Simulation summary

compound	space group	system	theory	remark	result
BaSrLa2N2Se2	Pc	-	AM05	doubtful: it includes the strain energy of another functional's geometry	ΔE_mix vs. Pca21 BaLaNSe and Pca21 SrLaNSe 12.33 meV/atom
Sr₂Pd₄In₃Ga	P4̄m2	K_Sr, 1 in 8	r²SCAN	-	cell parameter a 4.732 Å; cell length c 10.16 Å; average of the 18 shortest interatomic distances from the doping site 3.572 Å; change in average atomic volume 0.150 %
β-CuCNS	P6₃mc	Fe_Cu, 1 in 8	MACE-MPA-0+D3(BJ) (machine-learned potential)	-	substitutional energy 0.64 eV
CoAl₅	P3̄m1	-	PBEsol	-	mean atomic volume 14.7 Å³/atom
Zr₃IrRh₂Zn₃(101̄0) slab	P6̄2m	18.8 Å film	r²SCAN	-	electronic density of states near the Fermi level (within about 0.2 eV) 0.711 states/eV per atom
Li₂ZnSnSe₄	Pc	Na_Li (site 1 of 2), 1 in 8	vdW-DF	doubtful: it includes the strain energy of another functional's geometry	substitutional energy 0.28 eV
Sc₂RhZn	Fm3̄m	-	r²SCAN	-	cell parameter a 6.536 Å; density 6.142 g/cm^3; mean nearest-neighbour (NN) spacing 2.830 Å; shortest interatomic distance 2.830 Å
SrMgAg	Pnma	(100) surface, 7.7 Å film	PBEsol	-	work function φ 3.39 eV
ScPd7Ga2	I4/mmm	(100) surface, 6.0 Å film	vdW-DF	doubtful: it includes the strain energy of another functional's geometry	surface energy σ 1.30 J/m2
Y₂Au₂Pb	-	film with its surfaces parallel to the (100) planes, about 8 Å thick	rev-vdW-DF2	-	work function φ 3.78 eV
TiNi4	I4/m	(110) surface, 15.9 Å film	PBEsol	-	surface energy σ 2.76 J/m2
Li₃UO₄(100) slab	I4/mmm	8.9 Å film	PBEsol+U	-	surface energy σ 0.71 J/m2